Simulation summary

DD-PBE0 on HSE06 geometries gives the Zr_Hf-La_Hf associate in ferroelectric orthorhombic hafnium oxide (charge 0, spin 1/2, about C1 symmetry, nucleus: O with 1 O at 2.08 Å and 4 Hf at 2.19 to 2.32 Å, 2.08 Å from the atom with the most spin) (remark: a lower, rearranged state exists; the electron may be partly the host's own) a ¹⁷O isotropic hyperfine coupling constant of -66.8 MHz, an anisotropic ¹⁷O hyperfine coupling constant b (A∥ = a + 2b) of -64.3 MHz, a ¹⁷O CQ of -6.25 MHz and a Voronoi atomic spin population ρ of 0.391 electrons.
r²SCAN molecular dynamics gives a recoiling In atom in InGaAs2 (CuAu-ordered zinc blende structure, bonded to 4 As, 144-atom cell at 0 K, kicked about 3° off [001], 50° from pointing at a bonded neighbour, on a line that passes 2.0 Å from the As atom 1.7 Å ahead, one trajectory after a recoil of 18.8 eV) a distance between the recoiling atom and its original site 74.12 fs into the recoil of 3.40 angstrom, a distance between the recoiling atom and its original site 112.09 fs into the recoil of 4.11 angstrom, a distance between the recoiling atom and its original site 166.35 fs into the recoil of 4.11 angstrom, a distance between the recoiling atom and its original site 254.4 fs into the recoil of 3.97 angstrom, a distance between the recoiling atom and its original site 375.89 fs into the recoil of 3.96 angstrom and a distance between the recoiling atom and its original site 563.39 fs into the recoil of 4.26 angstrom.
LAK on r²SCAN geometries predicts that an In atom (bonded to 6 O; 3.05 Å from the defect) at interstitial H (charge -1; as a hydroxyl; nearest metals In at 2.4 Å, In at 2.5 Å, Zn at 2.6 Å, Zn at 2.8 Å and In at 3.0 Å) in amorphous In-Zn-O with In:Zn = 1:3 (remark: such values missed their lab check, which had only other elements; a learned potential made the glass; it may ionize in a larger cell; metals trap two of the electrons, and in HSE06 such forms are almost never as stable as charge +1) has an indium-115 quadrupolar coupling C_Q of 202 MHz.
r²SCAN molecular dynamics gives one impact of a neutral 15 eV Ar atom on Cl/Si0.5Ge0.5(100)-(2×1) at a coverage of 1 Cl per dimer atom (incident along the normal, aimed at a point 0.1 Å from the middle of the widest gap between the top atoms, on a line that passes 1.85 Å from Ge 1.2 Å below the top and 0.23 Å from Ge 2.5 Å below the top, slab at 0 K, depth below the host's uppermost atom (above it counts as negative)) (remark: one trajectory, not a mean) a projectile depth in the 245.1 fs snapshot of -4.93 angstrom.
PBEsol ΔSCF on r²SCAN+rVV10 geometries predicts that a Ti atom (in C2H8NOTi; bonded to O and N, and to 2 O of the surface) of the adsorbed product of the step (O)2Ti(NMe2)2* + H2O → (O)2Ti(NMe2)(OH)* + HNMe2 (earlier: Ti(NMe2)4 binds at O-H and loses NMe2 as HNMe2, then the grafted group loses NMe2 as HNMe2 to another O-H) on hydroxylated (001) face of anatase-phase TiO2 bearing 4.7 terminal OH groups per square nanometer (at a coverage of 0.78/nm²) (remark: not checked against measurements; the real surface's full reconstruction is left out; one NMe2 had taken a further hydrogen beforehand, which the equation doesn't show; the product may have lower forms; less sure, as electrons probably drifted into a level that the hole pulls down; less sure for a transition metal in a compound) has a core-level Ti 2p3/2 binding-energy shift (relative to Ti bonded to 4 N in gaseous Ti(NMe2)4) of 2.56 eV.
rev-vdW-DF2 gives the band of the Ru-C stretch of C bonded to O and Ru (one mode per cell) at the reacting site after the step Ru(dmbd)(CO)3 → Ru(dmbd)(CO)2* + CO (dmbd = 2,3-dimethylbutadiene) on (0001)-oriented α-Al2O3 with a hydroxylated surface (15.3 bridging OH sites/nm²) (cell area 1.4 nm²) (remark: the product may have lower forms) a ⟨d⟩ of the stretching bonds of 1.886 angstrom.
optB88-vdW//rev-vdW-DF2 gives cyclo[C(CHO)CHCHCHCH](ads) + O(ads) → cyclo[C(CO)CHCHCHCH](ads) + OH(ads) on Pt(111) (remark: not checked against measurements) a reaction energy for separately adsorbed reactants and products of -0.45 eV.
r²SCAN+rVV10//rev-vdW-DF2 predicts that the reaction N2H4* → 2 NH2* on Ru(10-15) precovered with 1.2 chd per nm² (1.69 nm² cell, chd: 1,3-cyclohexadiene) (remark: not checked against measurements) has a reaction energy for separately adsorbed reactants and products of -2.66 eV.
DFT (r2SCAN) predicts that an O atom (bonded to 3 Ga; 2.76 Å from the defect) at an O vacancy (charge 0; the missing O was bonded to 4 Ga; nearest metals Ga at 1.5 Å, Ga at 2.0 Å, Ga at 2.3 Å, Ga at 2.4 Å and Ga at 3.3 Å) in amorphous In-Ga-O with In:Ga = 1:5 (remark: not checked against measurements; a learned potential made the glass; with the core hole its sign may differ) has a ΔEB(O 1s, initial state) with respect to the pristine-film O average of -0.64 eV and an initial-state contribution to the O 1s binding energy shift, referenced to the same atom with no defect present of -0.16 eV.
hybrid DFT (HSE06) predicts that C_B in zinc blende boron nitride (total magnetization (μB): 0 for q = +1, 1 for q = 0) (remark: one charge is never the lowest (negative U); such energies were too low in their lab check) has a vertical photoionisation energy for electron release from charge state 0 of 2.59 eV and a vertical emission energy for radiative hole capture at charge state 0 of 3.20 eV.
r²SCAN on HSE06 geometries predicts that Zn_Sn in rutile tin dioxide (charge +2, spin 2, about C2v symmetry, nucleus: Sn with 6 O at 2.01 to 2.16 Å, 2.16 Å from the atom with the most spin, mean of 2 alike) (remark: a lower, rearranged state exists) has a Voronoi atomic spin population ρ of -0.008 electrons.
r²SCAN+rVV10 predicts that a bilayer of MoSiGeN4 (N-Si-N-Mo-N-Ge-N from the bottom) on MoSiGeN4 (N-Ge-N-Mo-N-Si-N from the bottom) midway between AbBcBbA BaAcAaB and AbBcBbA CbBaBbC stacking (bottom-up stacking notation, uppercase anions) (remark: not checked against measurements) has a relative stacking energy, referenced to AbBcBbA BaAcAaB of 40.76 meV per unit cell and a perpendicular distance between facing atomic planes of neighbouring layers of 3.102 angstrom.
optB86b-vdW on r²SCAN geometries predicts that Zr_Mo in molybdenum mononitride (#62) (remark: not checked against measurements; the perfect host can distort, which makes this less sure) has a Zr impurity formation energy, referenced to bulk Zr and bulk Mo of -1.88 eV.
r²SCAN+rVV10 predicts that the reaction In-O-H* + InMe3 → In-O-InMe2* + CH4 (next cycle's ligand exchange; following O-H* + InMe3 → O-InMe2* + CH4 and then O-InMe2* + H2O → O-InMe(OH)* + CH4 and then O-InMe(OH)* + H2O → O-In(OH)2* + CH4; the grafted In is bonded to one O and one OH of the surface) on α-cristobalite SiO2(101) at a hydroxyl coverage of 4.9 nm⁻² (one OH per silanol Si) (1.63 nm² supercell) (remark: other bonds change too; the reference surface relaxed to a lower form; the starting fragment isn't quite the equation's) has a ΔZPE (separated reactants → separated products) of 0.01 eV.
optB88-vdW//rev-vdW-DF2 gives the reaction WCl* → W* + Cl* on Si-terminated tetragonal WSi2(112) precovered with 14.5 O per nm² (1.24 nm² cell) (remark: the same calculation in rev-vdW-DF2 missed its lab check on clean surfaces' barriers; the surface itself rearranges; the layer rearranges into a higher form than its reference, and a lower one may exist; the layer has a lower arrangement that the search missed; the barrier may be too high, as the path starts above the reactants' lowest state; may include a further rebuilding of the surface; no saddle, and the path may rise further) an E_max(proposed path) − E(adsorbed reactant) of 0.98 eV.
RPBE at r²SCAN's lattice gives the Sc_Ga-B_Ga associate in gallium nitride (charge 0, Cs symmetry, local vibrational mode: the 2nd highest of 6) (remark: may lie within the host's longitudinal optical band) a harmonic vibrational wavenumber of 771 1/cm.
PBEsol on HSE06 geometries predicts that the V_Zn-Ag_Zn associate in zinc oxide (charge +1, spin 1, about C1 symmetry, nucleus: O with 3 Zn at 2.01 Å, with the most spin) (remark: the ground state is unsure) has a ¹⁷O isotropic hyperfine coupling constant of -8.26 MHz, an anisotropic ¹⁷O hyperfine coupling constant b (A∥ = a + 2b) of -25.2 MHz, a ¹⁷O CQ of -2.59 MHz and a Voronoi atomic spin population ρ of 0.403 electrons.
HSE06 on r²SCAN geometries gives an O atom (bonded to 1 Ga and 3 Zn; 3.29 Å from the defect) at interstitial H (charge -1; as a hydroxyl; nearest metals Zn at 2.4 Å, Ga at 2.4 Å, Ga at 2.6 Å, Ga at 2.8 Å and Zn at 3.1 Å) in amorphous InGaZnO_x (In/Ga/Zn molar ratio 1/3/6) (remark: such values missed their lab check; a learned potential made the glass; metals trap two of the electrons, and in HSE06 such forms are almost never as stable as charge +1) a NQCC C_Q for ¹⁷O of 2.61 MHz.
r²SCAN+rVV10 gives the ligand transfer F* + Sn(acac)2 → acac* + SnF(acac), which hands acac to the added Zn atom (originally bonded to 5 F) on ZnF2(110) with a single ZnF2 unit added (1.65 nm² surface cell) a ΔZPE of reaction (separated reactants → separated products) of 0.00 eV.
r²SCAN on HSE06 geometries predicts that the Be_Si-B_Si associate in 4H-silicon carbide (4H polytype, charge 0, spin 1/2, on the hexagonal site of Si and the hexagonal site of Si, about C1 symmetry, nucleus: Si with 4 C at 1.87 to 1.90 Å, 1.87 Å from the atom with the most spin) (remark: the cell is far too small for this state) has a Voronoi atomic spin population ρ of 0.001 electrons.
optB88-vdW//rev-vdW-DF2 gives Si2H6* → SiH3SiH2* + H* over Si-terminated NbSi2(10-12) in the presence of 3.9 N(CH3)2 per nm² (surface cell area 1.53 nm²) (remark: not checked against measurements; the layer rearranges into a higher form than its reference, and a lower one may exist; an adsorbed state may be short-lived; the surface itself rearranges) a reaction energy for separately adsorbed reactants and products of -0.88 eV.
r²SCAN on HSE06 geometries gives F on O's site next to a vacancy of O in ZrSiO4 (I41/amd) (charge 0, spin 1/2, about Cs symmetry, nucleus: O with 1 Si at 1.63 Å and 2 Zr at 2.14 to 2.29 Å, 5.11 Å from the atom with the most spin) (remark: this charge is never the stable one; in a test radical the isotropic part was over 25% off the all-electron value) a ¹⁷O isotropic hyperfine coupling constant of -9.66 MHz and an anisotropic ¹⁷O hyperfine coupling constant b (A∥ = a + 2b) of -1.07 MHz.
r²SCAN+rVV10 gives a short-circuited RuO2(100)/Hf0.5Zr0.5O2(001)/RuO2(100) capacitor with a polar Pca2_1 film and O-terminated electrodes (8 cation planes thick, ordered alloy, rutile RuO2 strained to fit the film, abrupt single-domain model, polarization counted from cubic fluorite, with 1/2 O removed and 1/2 N added for each outermost cation at its top interface, polarized away from the top interface, at the interface that the polarization points away from) (remark: not checked against measurements; an electrode reconstructed) a maximum O–cation rumpling at the film's termination (positive for O outward) of 1.36 angstrom.
r²SCAN+rVV10 gives polar orthorhombic (Pca21) Hf0.25Zr0.75O2 with Mg on 6.25% of the cation sites and compensating vacancies on 3.12% of the O sites (stress-free, one quasi-random Zr23Hf7Mg2O62 cell, uniform polarization reversal through the tetragonal structure) a mean anion travel with respect to the cation sublattice of 0.494 angstrom and a mean effective charge of an anion over its switching displacement of -1.98 e.
DFT-PBEsol gives the band of the antisymmetric C-H stretch of CH3 bonded to two Zn (the lower in wavenumber of 2 such; one mode per cell) at the reacting site after the step AlMe2* → AlMe* + Me* (earlier: AlMe3 monomer dissociates at its bond to Me) on bare amorphous InGaZnO4 (cell area 1.2 nm²) (remark: not checked against measurements; one small patch, and a learned potential made the glass; the product may have lower forms) an IIR per cell (E ⊥ surface) of 0.2 km/mol.
optB88-vdW//rev-vdW-DF2 predicts that Al(C2H5)3F* → Al(C2H5)3* + F* on the Al-terminated D0₂₃ ZrAl3(110) surface (remark: the same calculation in rev-vdW-DF2 missed its lab check; further bonds break past the saddle) has an activation energy from the adsorbed reactant of 0.89 eV.
r²SCAN+rVV10//rev-vdW-DF2 predicts that the reaction SiH4* → SiH3* + H* on Si-terminated PtSi(011) (axes b < a < c) precovered with 17.7 Pt per nm² (1.58 nm² cell) (remark: the same calculation in rev-vdW-DF2 missed its lab check on clean surfaces' barriers; an adsorbed state may be short-lived; it may split as it lands; the saddle has no imaginary mode on a rigid slab) has an activation energy from the adsorbed reactant of 0.05 eV.
optB88-vdW//rev-vdW-DF2 predicts that O3 adsorbed on Rh(211) precovered with 1.7 hfac per nm² (1.78 nm² cell, hfac: hexafluoroacetylacetonate) (remark: the same calculation in rev-vdW-DF2 missed its lab check on clean surfaces; it may split as it lands; an adsorbed state may be short-lived; the layer has a lower arrangement that the search missed; the search may have missed a lower arrangement of the layer; the clean surface's cell may differ in width) has a change in adsorption energy relative to the clean surface (positive = weaker binding) of 0.02 eV.
RPBE//rev-vdW-DF2 predicts that the reaction Ir(C2H4)2(Cp)* → Ir(C2H4)(Cp)* + C2H4* on Ir(111) precovered with 7.4 O per nm² (surface cell area 1.61 nm²) (remark: the barrier may be far too high, as the path may not begin at the reactant's lowest pose; DFT didn't follow the whole path; the reactant is unbound in this method, so this means little) has an activation energy from the adsorbed reactant of 1.56 eV.
G0W0@ωB97X-D3(BJ)//ωB97X-D3(BJ) gives gaseous TiF3Cl (name: chlorotrifluorotitanium) (remark: not checked against measurements) a binding energy of occupied level 7 counted down from the HOMO, degenerate levels counted once of 25.1 eV and a binding energy of occupied level 8 counted down from the HOMO, degenerate levels counted once of 36.8 eV.
harmonic transition-state theory on rev-vdW-DF2 predicts that HCO* → CH* + O* on Al/Ru-terminated RuAl(110) (remark: this method missed its lab check on barriers) has a log10(kf/s⁻¹) at 200 °C of 7.9, a log10(kf/s⁻¹) at 300 °C of 8.8, a log10(kf/s⁻¹) at 400 °C of 9.5 and a common logarithm of the rate constant of the back reaction in s⁻¹ per site, at 300 °C and unit coverages of 0.8.
DFT (LDA) gives a bilayer of PtSSe (S-Pt-Se from the bottom) on SnS2 sliding from AbC AbC to AbC BcA stacking (sites lettered from the bottom, anions in capitals, strained to a common lattice) (remark: not checked against measurements) an ideal interlayer shear strength for sliding from AbC AbC stacking of 918 MPa.